Task: estimate the DFT-r2SCAN result for a neutral Co vacancy (next to 10 Co and 2 Ir) in IrCo7 in Fm-3m (32-atom cell).
Answer: mean outward shift of the defect site's first shell of neighbours -0.018 Å and largest shift of a host atom 0.045 Å

Task: estimate the DFT-r2SCAN result for a neutral vacancy on the Sn sublattice (site 2 of 4) in Sn4Cu3Au in P-3m1, no. 164 (48-atom cell).
Answer: mean outward shift of the defect site's first shell of neighbours 0.030 Å and largest shift of a host atom 0.089 Å

Q: What does DFT-r2SCAN give for neutral As on the Al site in Al2GaBAs4 in Pmm2, no. 25 (64-atom cell)?
A: The mean outward shift of the defect site's first shell of neighbours is 0.144 Å and the largest shift of a host atom is 0.187 Å.

Q: What does DFT-r2SCAN give for a neutral vacancy on the Ag sublattice (site 2 of 4) in BiIn2Ag9 in P4/mmm, no. 123 (24-atom cell)?
A: The mean outward shift of the defect site's first shell of neighbours is -0.029 Å and the largest shift of a host atom is 0.084 Å.

Q: What does DFT-r2SCAN give for a neutral vacancy on the Ba sublattice (site 1 of 2) in InTi2Ba3O9 in P-3m1, no. 164 (30-atom cell)?
A: The mean outward shift of the defect site's first shell of neighbours is 0.011 Å and the largest shift of a host atom is 0.129 Å.

Q: What does DFT-r2SCAN give for a neutral vacancy on the Nb sublattice in NbTi4CN4 in R3m, no. 160 (40-atom cell)?
A: The mean outward shift of the defect site's first shell of neighbours is 0.028 Å and the largest shift of a host atom is 0.103 Å.

Task: estimate the DFT-HSE06 result for neutral Pt on the La site in PtNiLa2O6 in C2/m, no. 12 (30-atom cell) (remark: not the ground state).
Answer: mean outward shift of the defect site's first shell of neighbours -0.076 Å and largest shift of a host atom 0.258 Å

Q: What does DFT-r2SCAN give for a neutral Hf-on-Zr antisite (site 1 of 2) in Hf3Zr2C3N2 in P1 (30-atom cell)?
A: The mean outward shift of the defect site's first shell of neighbours is -0.020 Å and the largest shift of a host atom is 0.024 Å.

Q: What does DFT-r2SCAN give for neutral Ag on the Tl site in TlAgGeF6 in F-43m, no. 216 (36-atom cell)?
A: The mean outward shift of the defect site's first shell of neighbours is -0.133 Å and the largest shift of a host atom is 0.149 Å.

Q: What does DFT-r2SCAN give for a neutral Y vacancy (site 1 of 2) in CaY2ZrP4 in P2/m (32-atom cell)?
A: The mean outward shift of the defect site's first shell of neighbours is 0.093 Å and the largest shift of a host atom is 0.121 Å.

Q: What does DFT-r2SCAN give for neutral Hg on the Te site (next to 3 Cd and 1 Hg) in HgCdSeTe in P3m1, no. 156 (32-atom cell)?
A: The mean outward shift of the defect site's first shell of neighbours is -0.013 Å and the largest shift of a host atom is 1.222 Å.

Task: estimate the DFT-r2SCAN result for a neutral vacancy on the Au sublattice (site 5 of 5) in Ag3Au12Pd in P4/mmm, no. 123 (32-atom cell).
Answer: mean outward shift of the defect site's first shell of neighbours -0.039 Å and largest shift of a host atom 0.077 Å

Q: What does DFT-r2SCAN give for a neutral Mg vacancy (site 1 of 2) in Ba2Mg2Sb3 in P-1 (28-atom cell)?
A: The mean outward shift of the defect site's first shell of neighbours is 0.129 Å and the largest shift of a host atom is 0.216 Å.

Q: What does DFT-r2SCAN give for a neutral vacancy on the Zn sublattice in ordered Mg2.5Zn0.5Ag2 in P4/mmm, no. 123 (40-atom cell)?
A: The mean outward shift of the defect site's first shell of neighbours is -0.026 Å and the largest shift of a host atom is 0.110 Å.

Q: What does DFT-r2SCAN give for a neutral vacancy on the Al sublattice (site 2 of 2) in Al3Pt12Nb in P4/mmm, no. 123 (32-atom cell)?
A: The mean outward shift of the defect site's first shell of neighbours is -0.024 Å and the largest shift of a host atom is 0.143 Å.

Q: What does DFT-r2SCAN give for neutral Cr on the Mg site in GaCr3Mg2S8 in R-3m, no. 166 (28-atom cell) (remark: not the ground state)?
A: The mean outward shift of the defect site's first shell of neighbours is -0.041 Å and the largest shift of a host atom is 0.043 Å.